## a-InZnO (In:Zn = 5:1), O atom (bonded to 4 In; 2.71 Å from the defect) at an O vacancy holding two H (charge 0; as two H on metals; the missing O was bonded to 3 In; nearest metals In at 1.8 Å, In at 2.2 Å, In at 2.3 Å, In at 3.1 Å and In at 3.3 Å)
LAK on r²SCAN geometries results
remark: such values missed their lab check; a learned potential made the glass; includes a lasting rearrangement of the glass
¹⁷O quadrupolar coupling constant C_Q: 2.52 MHz

## ZrO2 (amorphous), reaction Zr-O + HBr → Zr-Br + H-O of one molecule with one Zr-O bond, for one 2.38 Å bond chosen as representative, with 6 O around the Zr under attack and 4 Zr around the leaving O, at 86°, 92° and 92° to the bond
r²SCAN+rVV10 results
remark: this method missed its lab check on reaction energies; a learned potential made the glass; other bonds change too; the search is unsure in glasses with a metal; the molecule falls apart with no barrier
ΔGr (T = 25 °C, pi = 1 bar for every gas): 2.53 eV
ΔGr (T = 400 °C, pi = 1 bar for every gas): 3.17 eV
ΔGr (T = 900 °C, pi = 1 bar for every gas): 4.01 eV

## zinc-blende ZnSe, Cl_Se–V_Zn center, charge -1, atom: Se with 3 Zn at 2.38 to 2.40 Å, 2.3 Å from the defect
PBEsol ΔSCF on r²SCAN geometries results
remark: such values missed their lab check, which had only other elements
Se 3d BE shift vs. pristine crystal: -0.96 eV

## excess chlorine atom in a-Ta4N, in one cell, at the highest saddle of the easiest endless path, with nearby atoms Ta 2.30, Ta 2.30, Ta 2.41, Ta 2.51, Ta 2.79, Ta 2.80 Å away
r2SCAN meta-GGA results
remark: a learned potential made the glass
AIM charge of Cl: -1.07 e
approximate volume change per added Cl atom: 18.8 Å³
maximum host-atom displacement (Ta atom): 0.84 Å

## a-InGaO (In:Ga = 1:5), O atom (bonded to 3 Ga; 2.62 Å from the defect) at an O vacancy holding one H (charge -1; as H on metal; the missing O was bonded to 3 Ga; nearest metals Ga at 2.0 Å, Ga at 2.2 Å, Ga at 2.2 Å, Ga at 3.4 Å and In at 3.5 Å)
HSE06 on r²SCAN geometries results
remark: such values missed their lab check; a learned potential made the glass; it may ionize in a larger cell; metals trap two of the electrons, and in HSE06 such forms are almost never as stable as charge +1
¹⁷O quadrupolar coupling constant C_Q: 5.37 MHz

## initially unpassivated silicon (111), 2×2 adatom model with rest atoms, after adsorbing 15.6 chlorine atoms per nm², reaction Cl(g) → Cl(surface), 1.53 nm² surface cell
HSE06//r²SCAN+rVV10 results
remark: r2SCAN+rVV10 missed its lab check on metals; a rebuilt layer, which a real surface needn't reach
average ΔE of reaction over the coverage range from zero to the present coverage: -3.15 eV

## O vacancy near where SiO2 meets the (1-100) face of 4H-SiC, at a depth of 0.4 Å in amorphous SiO2 from interface 1, 2-fold coordinated by Si
HSE06 hybrid DFT results
remark: one site in one model; this method missed its lab check
effective correlation energy U for defect charge q = +1: -0.53 eV

## thermal ALD of NiSi2 on Si-terminated NiSi2(111) from Ni(EtCp)2, then Si2Cl6, then H2, doses: 10 Pa for 2 s then 100 Pa for 10 s then 100 Pa for 10 s, with 5 s purges
a mean-field microkinetic model on r²SCAN+rVV10//rev-vdW-DF2 (worse than guessing on published processes) results
remark: this model missed its lab check; growth from the precursor alone may be false; the model has no sink for the precursor's carbon, so any that stays limits growth; saturation is unsure, as dense layers rebuild the surface; no growth of NiSi2; that may be false, as this functional puts deposition too far uphill
net growth per cycle (GPC) of Ni at 100 °C: 0.00 atoms/nm²
net growth per cycle (GPC) of Si at 100 °C: 0.00 atoms/nm²

## Cl-covered diamond(100) at 15.8 Cl atoms/nm², starting from the clean (2×1) symmetric-dimer surface, removal of one surface atom as CCl4(g), 1.01 nm² surface cell
RPBE//r²SCAN+rVV10 results
remark: not checked against measurements; a rebuilt layer, which a real surface needn't reach; an upper bound; r2SCAN+rVV10's magnetism here may be an artefact
removal energy at the easiest site found, with any ligands taken from the surface: 2.35 eV

## formation of solid TiSi2 from TiI4(g) and 6 SiH3Cl(g) with release of SiI4(g), 3 SiH2Cl2(g) and 6 H2(g)
optB88-vdW//rev-vdW-DF2 results
remark: this method missed its lab check, putting depositions too far uphill
reaction energy from total electronic energies: 0.10 eV
ΔrG at 200 °C, pi = 1 bar for every gas: -1.27 eV
ΔrG at 300 °C, pi = 1 bar for every gas: -1.52 eV
ΔrG at 400 °C, pi = 1 bar for every gas: -1.78 eV

## monoclinic (P21/c) Hf0.5Zr0.5O2 with Sr on 3.12% of the cation sites and compensating vacancies on 1.56% of the O sites, clamped to the polar phase's (001) plane at -1% biaxial strain, in its own lowest orientation, one quasi-random Zr16Hf15SrO63 cell
GGA-PBEsol results
remark: not checked against measurements
relative energy with respect to the ferroelectric Pca2_1 film: -32.3 meV per formula unit

## hydroxylated (101) face of α-cristobalite SiO2 with 4.9 OH nm⁻² present as single silanols, band of the Si-O stretch of OH bonded to Si (mixed with the motion of the slab's own bonds; bend of OH bonded to Si; 5 modes per cell) at the reacting site before the step O-Ru(C5H5)(CO)2* + H2O → O-Ru(OH)(CO)2* + CpH (earlier: RuCpEt(CO)2 binds at O-H and loses Et as C2H6), cell area 1.6 nm²
GGA-PBEsol results
average length of the stretching bonds: 1.644 Å